Simulation summary

According to DFT (PBE), Pb2ZrHfO6 in Pmm2 has a mean atomic volume of 14.6 Å3/atom.